Calculated properties

Te on Ge's site in diamond-cubic Ge (Fd-3m) (neutral) was studied in HSE06 (remark: from a small supercell, whose images affect the defect strongly; the force constants are rough), where its Te–Ge stretching force constant for the 4 nearest Ge neighbors equals 3.9 eV/Å².